| crystal | symmetry | case | method | remark | result |
|---|---|---|---|---|---|
| amorphous In-Ga-Zn-O (In:Ga:Zn = 1:3:2) | - | O atom (bonded to 1 In and 2 Ga; 3.10 Å from the defect) at an O vacancy (charge 0; the missing O was bonded to 1 In, 1 Ga and 1 Zn; nearest metals Ga at 1.4 Å, Zn at 1.6 Å, In at 2.4 Å, Ga at 3.1 Å and In at 3.4 Å) | HSE06 on r2SCAN geometries | such values missed their lab check; a learned potential made the glass | quadrupole coupling C_Q of ¹⁷O 5.38 MHz |
| gaseous SbH2(NH2) | - | name: amidodihydridoantimony | ωB97M-V//ωB97X-D3(BJ) | - | Sb 5p share of the orbital emptied by vertical ionization 54 %; N 2p share of the orbital emptied by vertical ionization 19 %; Sb 5s share of the orbital emptied by vertical ionization 15 %; H 1s share of the orbital emptied by vertical ionization 10 %; root-mean-square radius of the orbital emptied by vertical ionization 1.8 Å |
| reaction Al(acac)* → Al* + acac* on Al-terminated θ-CuAl2(001) | - | acac: acetylacetonate | optB88-vdW//rev-vdW-DF2 | this method puts whole depositions too far uphill; the surface itself rearranges | reaction energy (each species adsorbed separately) -0.34 eV |
| reaction Al(C2H5)2(Cp)* → Al(C2H5)2* + (Cp)* on Al-terminated γ-TiAl(110) | - | - | harmonic transition-state theory on optB88-vdW//rev-vdW-DF2 | the same calculation in rev-vdW-DF2 missed its lab check on barriers; no saddle was found on the path; a reactant or product has no intact minimum; further bonds break past the saddle | log10 of the forward rate constant in s⁻¹ (200 °C) 10.9; log10 of the forward rate constant in s⁻¹ (300 °C) 11.4; log10 of the forward rate constant in s⁻¹ (400 °C) 11.8; log10 of the reaction probability per collision from the gas (300 °C) 0.0 |
| gas-phase ion-pair formation e⁻ + Al2Me6 → AlMe3⁺ + AlMe3⁻ + e⁻ | - | - | CCSD(T)//ωB97X-D3(BJ) | not checked against measurements | thermochemical threshold energy at 0 K 9.85 eV |
| reaction Ru(dmbd)(CO)3* → Ru(CH3C(CH)C(CH2)CH3)(CO)3* + H* on Ru(10-11) | - | dmbd: 2,3-dimethylbutadiene | harmonic transition-state theory on r2SCAN+rVV10//rev-vdW-DF2 | the same calculation in rev-vdW-DF2 missed its lab check on barriers; it probably has a faster way to split | log10 of the forward rate constant in s⁻¹ (200 °C) 11.1; log10 of the forward rate constant in s⁻¹ (300 °C) 11.5; log10 of the forward rate constant in s⁻¹ (400 °C) 11.8; log10 of the backward rate constant in s⁻¹ (300 °C, per site at unit coverages) 4.4; log10 of the reaction probability per collision from the gas (300 °C) 0.0 |
| Mo | No. 229 | C_i migration, P_CH4 = P_H2 = 1 bar, hypothetical dilute solution with compound formation suppressed | PBEsol + harmonic transition-state theory on rescaled r2SCAN geometries and vibrations | the same calculation in r2SCAN missed its lab check on diffusivities | log10 of the permeability in atoms/(m s) (100 °C) -20.9; log10 of the permeability in atoms/(m s) (400 °C) 0.8; log10 of the permeability in atoms/(m s) (800 °C) 11.1 |
| gas-phase reaction ZrCl3(NEtMe) → ZrCl3(NHMe) + C2H4 | - | - | PBE0-D3(BJ) | not checked against measurements | activation enthalpy at 298 K (one step) 304.5 kJ/mol; activation entropy at 298 K and 1 bar (one step) 5 J/(mol K) |
| W(110) (clean surface) | - | reaction [C5H14NSi]* + HfCp2Me2 → Me* + [C5H14NSi]Hf(C5H5)2Me* (HfCp2Me2 = bis(cyclopentadienyl)dimethylhafnium) at a full inhibitor layer of (dimethylamino)trimethylsilane (bound by SiMe3(NMe2) → SiC5H14N* + ½ H2; 2.0 per nm²), 1.48 nm² of surface per supercell | optB88-vdW//r2SCAN+rVV10 | not checked against measurements; from a constrained structure, not a true saddle | transition-state energy (relative to the separated reactants) 1.34 eV; activation barrier (from the adsorbed state) 2.15 eV |
| dissociation of adsorbed CHNH into adsorbed CH and NH on the Si-terminated C54 TiSi2(111) surface | - | - | r2SCAN+rVV10//rev-vdW-DF2 | the same calculation in rev-vdW-DF2 missed its lab check; the surface itself rearranges | activation barrier from the adsorbed reactant 1.05 eV |
| hexagonal La2O3 | P-3m1 | N on O's site next to N on O's site, in its lowest form at each charge | HSE | the supercell may bias an open shell's anisotropy; not checked against measurements | change in formation energy at a hydrostatic volume change of -1.5% (charge +3, Fermi level at the valence band top) 171 meV; change in formation energy at a hydrostatic volume change of +1.5% (charge +3, Fermi level at the valence band top) -179 meV; change in formation energy at -2% biaxial strain in the (001) plane (charge +3, Fermi level at the valence band top) 157 meV; change in formation energy at +2% biaxial strain in the (001) plane (charge +3, Fermi level at the valence band top) 68 meV; change in formation energy at -1% strain under uniaxial stress along [100] in the most favourable orientation (charge +3, Fermi level at the valence band top) 44 meV; change in formation energy at +1% strain under uniaxial stress along [100] in the most favourable orientation (charge +3, Fermi level at the valence band top) -3 meV |
| gas-phase dissociative ionization e⁻ + HfMeF3 → HfF3⁺ + CH3 + 2 e⁻ | - | - | CCSD(T)//ωB97X-D3(BJ) | not checked against measurements | thermochemical threshold energy at 0 K 11.44 eV |
| gaseous MgS | - | name: magnesium monosulfide | CCSD(T)//ωB97X-D3(BJ) | not checked against measurements | vertical ionization energy 7.84 eV; adiabatic ionization energy 7.74 eV; vertical electron affinity 1.96 eV; adiabatic electron affinity 2.02 eV; anion vertical detachment energy 2.03 eV |
| ionization of [In(C5H7O2)(H2O)4]²⁺ in water to H⁺ and the conjugate base [In(C5H7O2)(OH)(H2O)3]⁺ | - | ligand, in any protonation state: acetylacetonate | PBE0-D3(BJ)/SMD//B3LYP-D4 with no outer waters and a literature proton hydration energy | the same calculation in ωB97M-V/SMD missed its lab check; the method's mean absolute error on like measurements is 4.1 log units; a structure keeps a stray imaginary mode | pKa at 25 °C 2.5 |
| Ru on free-standing graphene with an O_4 divacancy (O substituting rim carbons) | - | - | r2SCAN+rVV10 | this method missed its lab check | binding energy (at its deepest site, against the free atom, positive if bound) 2.04 eV; energy relative to bulk Ru (at its deepest site) 4.64 eV; energy relative to an adatom on the pristine sheet (at its deepest site) -0.60 eV |
| the reaction SiH3OC(CH3)(CHC(CH3)(O))* → SiH2OC(CH3)(CHC(CH3)(O))* + H* on Ni/Si-terminated NiSi(111) | - | - | RPBE//rev-vdW-DF2 | a lower, chelated state may have been missed; the barrier may be too low, as DFT didn't follow the whole path | activation barrier from the adsorbed reactant 0.27 eV |
| the sublimation Ga2(C7H10F6NO2)2(Me)4(s) → Ga2(C7H10F6NO2)2(Me)4(g) (C7H10F6NO2 has SMILES COCCNCC([O-])(C(F)(F)F)C(F)(F)F) | - | molecular crystal, space group P21/c, 2 formula units per primitive cell, hypothetical packing copied from the In analogue | PBE0-D4//rev-vdW-DF2 | the same calculation in rev-vdW-DF2 missed its lab check on differences between like compounds; the molecule's bonds changed as the crystal relaxed, so its structure may be wrong; the molecule's bonding changes as it leaves the crystal | static sublimation energy (no vibrations) 145.5 kJ/mol; sublimation enthalpy at 298 K (estimated as the static energy minus 2RT) 140.5 kJ/mol; D4 dispersion part of the static sublimation energy 130.9 kJ/mol |
| HBr on the fluorinated (001) surface of monoclinic HfO2 carrying 7.6 bridging F atoms per nm² | - | adsorbed without dissociation, 0.95/nm² | RPBE-D3//r2SCAN+rVV10 | not checked against measurements; one of several forms of this termination; the surface is metastable, as it has a lower form; at best metastable, as a reacted form is lower in r2SCAN+rVV10 | adsorption energy (negative if bound) -0.42 eV |
| fluorinated hexagonal wurtzite (P6_3mc) ZnO(10-10) with 11.9 F/nm² | - | reaction ZnBr2* → Zn vacancy + ZnBr2(g) at a top Zn atom (originally bonded to 4 F and 1 O), periodic surface cell, 1.34 nm² in area | r2SCAN+rVV10 | not checked against measurements; a state may be metastable; the surface is metastable, as it has a lower form | desorption energy of the etch product 2.41 eV |
| B2 RuAl | Pm-3m | Zn on Ru's site | RPBE | not checked against measurements | relaxation volume 2.2 Å³; slope of the formation energy with tensile biaxial strain in the (001) plane -28 meV/%; slope of the formation energy with tensile strain under uniaxial stress along [100] -10 meV/% |
| gaseous Ru(O)H2 | - | name: dihydridooxoruthenium | CCSD(T)//ωB97X-D3(BJ) | not checked against measurements; spin-contaminated | vertical ionization energy 9.15 eV |
| Si | - | Te–vacancy pair, charge -1, spin 1/2, about Cs symmetry, nucleus: Si with 4 Si at 2.36 Å, 4.0 Å from the atom with the most spin, mean of 2 alike | r2SCAN on HSE06 geometries | - | net spin on the atom (in its Voronoi cell) 0.013 electrons |
| gaseous MoMe(CO)2 | - | name: dicarbonyl(methyl)molybdenum | r2SCAN-D4//ωB97X-D3(BJ) | not checked against measurements; a ground state's spin is unsure | adiabatic electron affinity 1.55 eV; anion vertical detachment energy 2.52 eV |
| gas-phase dissociation iPr-fmd → (CH3)2CHNCH + NiPr | - | parent molecule: the neutral radical of the N,N'-diisopropylformamidinato ligand | B2GP-PLYP-D3(BJ)//ωB97X-D3(BJ) | not checked against measurements | bond dissociation energy at 0 K 3.49 eV |